Calculated properties

At the AM05 level, Ge1 S1 Y1 (#139) shows an electronic DOS in a window of about ±0.4 eV centered on the Fermi energy of 0.374 states/eV per atom. According to r2SCAN+rVV10, a N substitutional on S (N_S) (next to 2 Mo and 1 W) in a sheet of ordered W0.5Mo0.5SSe (1-in-12 replacement) (remark: doubtful) has an electron affinity of 4.9 eV. At the HSE06 level, the (11-20) face of F6 Fr1 Nb1 (#148) (12.2-Å-thick slab) shows an IP of 11.0 eV. At the PBEsol level, a thin (001)-oriented layer of Nd1 Te1 (t ≈ 10 Å, outermost Nd atoms replaced with La) shows a workfunction of 2.7 eV. According to r²SCAN, a Eu substitutional on Ba (Eu_Ba) in Ba1 Si2 (#191) (1-in-12 replacement) has an electronic DOS in a window of about ±0.4 eV centered on the Fermi energy of 0.543 states/eV per atom, a spin polarization ratio near the Fermi energy of 7.40 %, a net μ_spin per cell of 6.812 μ_B and a largest atomic spin magnetic moment of 6.913 μ_B. At the SOGGA11 level, neutral H at an interstitial site (H_i) in In1 Zr7 (#225) (In-rich case, periodic cell with 32 atoms) (remark: doubtful: it includes the strain energy of another functional's geometry) shows a formation energy of -0.6 eV. At the HSE06 level, neutral Zn on the Ni site (Zn_Ni) in Ni4 Y1 Zn8 (#12) (26-site supercell) shows an electronic DOS in a window of about ±0.4 eV centered on the Fermi energy of 0.353 states/eV per atom. According to N12-SX, the (0 1 0) face of Al2 O7 Si2 (#14) (14.0-Å-thick slab) has a computed lowest direct band-gap energy E_dir of 6.462 eV. According to PBEsol+DMFT, Fe substituting for Ru (site 4 of 4) in Ru7Ir3 (P-6m2) (4.76% Fe) has a largest paramagnetic-state d-shell local moment at long times of 0.954 μ_B and a largest instantaneous d-electron local moment of 2.118 μ_B. According to HSE06+D3, Br1 H1 I1 Y1 (#164) (remark: doubtful: differences from other cells or methods may come from unequal k-meshes, smearings or other settings) has a reciprocal of the direction-averaged inverse hole effective mass of 0.955 m₀. According to HSE06, Co2 Ir1 Nb1 (#123) has an electronic DOS in a window of about ±0.4 eV centered on the Fermi energy of 0.347 states/eV per atom. According to PBEsol, a Hf substitutional on Sb (Hf_Sb) in F6 Rb3 Sb1 (#146) (1-in-4 replacement) (remark: doubtful: the moment doesn't fit the electron count, so bands are partly filled on this k-mesh) has a net μ_spin per cell of 0.750 μ_B and a largest atomic spin magnetic moment of 0.026 μ_B.